compound; symmetry; functional; remark; energy of mixing from MgO and BaO in the Fm-3m structure [meV/atom]
tetragonal Ba1 Mg1 O2; P4/mmm; LDA; doubtful: the cell and its end members may not have kept one structure; 659.6
cubic Ba1 Mg3 O4; Pm3̄m; vdW-DF2; doubtful: the cell and its end members may not have kept one structure; 646.9